Calculated properties

Crystal; Space group; Case; Theory; Remark; Result
gaseous Se(NEtMe)2; -; name: bis(ethylmethylamido)selenium; binary-encounter-Bethe (BEB) theory on Hartree-Fock orbitals with an ωB97M-V threshold; not checked against measurements; "total ionisation cross section σ_ion for 8 eV electrons 0.00645 Å²; total ionisation cross section σ_ion for 10 eV electrons 0.641 Å²; total ionisation cross section σ_ion for 12 eV electrons 1.59 Å²; total ionisation cross section σ_ion for 15 eV electrons 3.66 Å²; total ionisation cross section σ_ion for 20 eV electrons 8.78 Å²; total ionisation cross section σ_ion for 30 eV electrons 16.6 Å²"
C on Ga's site with added H near the interface of Si3N4 on the polar faces of GaN; -; 5.7 Å into the GaN from interface 1, the Ga face, (0001), of GaN against Si3N4; DFT-r2SCAN; "one site in one model; the passivant doesn't stay bonded at the defect; not checked against measurements"; "energy required to remove the H atom to a free neutral atom at fixed defect charge +1 2.50 eV; binding energy relative to an isolated H atom (positive if bound) with the Fermi level at the valence band maximum of GaN 4.26 eV; binding energy with respect to free atomic hydrogen for a mid-gap Fermi level in GaN (positive means favourable) 3.08 eV"
bilayer of GaSe-type Ga2SeTe (Se-Ga-Ga-Te from the bottom) on SnSe2 sliding from AbC AccA to AbC BaaB stacking; -; site order bottom to top, uppercase = anion, coherently strained layers; r2SCAN+rVV10; "not checked against measurements; the shear stress is rough"; maximum interlayer shear stress for sliding out of AbC AccA stacking 273 MPa
a free-standing (111) film of 6 cation layers cut from polar orthorhombic (Pca21) Hf0.5Zr0.5O2; -; polar axis c, Hf and Zr in alternate planes, 1×2 cell, with 2 × (OH⁻ added on the positive face and H⁺ added on the negative face), doped with 1 Si for Hf per 91 Å² cell, dopants in the outermost cation layer at the polarization's negative face; one-shot HSE06 on r2SCAN+rVV10 orbitals and geometries; not checked against measurements; energy of solution of silicon from α-cristobalite, releasing monoclinic HfO2 0.835 eV per Si
InP; F-43m; Cu on In's site at the P core of the perfect 60° dislocation, Burgers vector 1/2⟨110⟩, line along ⟨110⟩, glide plane (111), core structure: glide set, with a 5/7 ring and a single period, one defect per 16.7 Å of line; DFT-r2SCAN; not checked against measurements; "charge transition level ε(0/-1) in the bulk, relative to the VBM 0.20 eV; charge transition level ε(-1/-2) in the bulk, relative to the VBM 0.51 eV"
initially bare Al(111), then modified (added O: 10.9 per nm²); -; recoil ejection of O from the surface, kick along the outward normal to the O atom, which has 3 O-Al bonds to the surface and lies 0.02 Å below the highest atom, 0.83 nm² cell at 0 K; DFT-r2SCAN; -; "mean oxygen-aluminum bond length to the surface before the kick 1.79 angstrom; initial Bader charge of the O recoil atom -1.71 e; average Bader charge on the bonded Al neighbours prior to recoil 1.77 e"
clean copper (110) surface; -; ordered monolayer of the amine C8H19N (R-NH2 → RNH2*, R = octyl), molecular coverage 3.72 nm⁻², 1 per periodic cell; rev-vdW-DF2; -; "tail gauche bond count 0 per cell; average number of molecule–surface bonds 1 per molecule; N–Cu adsorption bond length (N of the molecule, Cu of the surface) 2.08 angstrom"
transition state of the gas-phase reaction Ru(tmm)(CO)2 + HOSiH2OSiH2OH → RuH(OSiH2OSiH2OH)(tmm)(CO)2; -; "triplet path; second reactant: a molecular model of a pair of neighbouring silanols; surface modeled: silica; tmm: trimethylenemethane"; ωB97X-D3(BJ); -; "absolute frequency of the imaginary mode 1032 cm^-1; r(Ru–O) for the extra bond linking the two reactants 2.22 angstrom; Ru–O Mayer BO (additional inter-reactant bond) 0.24; Hirshfeld partial charge summed over the first reactant's atoms 0.17 e; spin density summed over the first reactant's atoms 1.53"